First-principles data

* transition-state structure for H diffusing into the Cu(111) slab, H overlayer of areal density 9.9 nm⁻² (5 atoms per cell), most weakly held atom between its optimal sites on the surface and no more than 2.15 Å beneath it, remainder left adsorbed: rev-vdW-DF2 (remark: the saddle leads to a state with another adatom moved) ν<sub>⊥</sub>(H) (lower of two modes perpendicular to the path, fixed host) 1215 cm^-1, ν<sub>⊥</sub>(H) (higher of two modes perpendicular to the path, fixed host) 1776 cm^-1
* breaking of the silicon-silicon bond in Si(OH)<sub>3</sub>-SiH<sub>2</sub>OH (a molecular model of silicon) by HF under aqueous conditions, associative attack at 1 molar etchant, with 3 more water molecules included explicitly: ωB97M-V/C-PCM//B3LYP-D4 (remark: this method missed its lab check) relative free energy of the product complex (PC) at 25 °C, with the sum of the isolated reactants set to zero -135.5 kJ mol⁻¹
* Si DB (SiO2≡Si•) near the SiO<sub>2</sub>/strained Si<sub>0.75</sub>Ge<sub>0.25</sub>(110) interface (Si<sub>0.75</sub>Ge<sub>0.25</sub> lattice-matched to Si), 1.4 Å into the amorphous SiO2 from interface 1, total charge 0, reaction: Si• + HCl → Si-Cl + H: r²SCAN + harmonic transition-state theory (remark: one path at one site in one model; only H's modes are counted, with one too many at the saddle; no tunnelling; not checked against measurements) forward kinetic isotope effect, k<sub>H</sub>/k<sub>D</sub>, at 125 °C 2.5, forward kinetic isotope effect, k<sub>H</sub>/k<sub>D</sub>, at 400 °C 1.5, hydrogen-to-deuterium isotope effect on the backward reaction rate at 125 °C 0.9, hydrogen-to-deuterium isotope effect on the backward reaction rate at 400 °C 1.0
* HfCp2Cl2 adsorbed on bare RuO2(110), coverage 0.85 per nm², intact: r²SCAN+rVV10 (remark: the slab's magnetism is unchecked; the slab's magnetism is probably much exaggerated; at best metastable, as a reacted form is lower in r2SCAN+rVV10) net QTAIM charge of the adsorbate 0.20 e, Φ(with adsorbate) − Φ(without adsorbate) -1.95 eV, adsorbate spin magnetic moment from Hirshfeld partitioning (absolute value) 0.02 μ_B
* Si-I, As<sub>Si</sub>-V<sub>Si</sub> associate, μ<sub>tot</sub>(q = 0) = 1 μB, μ<sub>tot</sub>(q = -1) = 0 μB: HISS (remark: the spin is unsure; other motions may carry the capture; the carrier moves to other atoms on the way, and a lower barrier may exist; such barriers missed their lab check, and real ones can be far lower) Marcus hole-capture barrier, q = -1 0.49 eV
* O segregated to the coincidence interface between Rh(111) and TiN(001), Γ = 1/1.00 atoms/nm², 16:11 interface supercell, twisted by 4.3°, TiN lattice strained 2.4% and -0.8%: r2SCAN (remark: not checked against measurements; an idealized interface, with no sites tried inside the TiN; the host has moments that may be an artifact) surface segregation energy of an interstitial solute from bulk Rh onto the Rh fracture surface (< 0 when bound) -3.23 eV
* the gas-phase dissociative electron attachment e⁻ + CF3COMe → CH3C(O)CF2⁻ + F, parent molecule: 1,1,1-trifluoroacetone: B2GP-PLYP-D3(BJ)//ωB97X-D3(BJ) (remark: not checked against measurements) thermochemical reaction threshold ΔE(0 K) 3.30 eV
* aqueous-phase complex formation equilibrium [Co(H<sub>2</sub>O)<sub>6</sub>]³⁺ + H<sub>3</sub>SiO<sub>4</sub>⁻ ⇄ [Co(H<sub>3</sub>SiO<sub>4</sub>)(H<sub>2</sub>O)<sub>5</sub>]²⁺ + H<sub>2</sub>O, ligand, in any protonation state: silicate: r²SCAN-D4/SMD//B3LYP-D4 with 12 explicit outer waters (remark: the same calculation in ωB97M-V/SMD missed its lab check; the method's mean absolute error on like measurements is 1.9 log units) log K for binding at 25 °C 5.5